First-principles data

| crystal | space group | system | method | specific surface energy [J m⁻²] |
|---|---|---|---|---|
| delta-WN | P-6m2, no. 187 | (11-20) face, 7.1 Å film | GGA-PBEsol | 2.13 |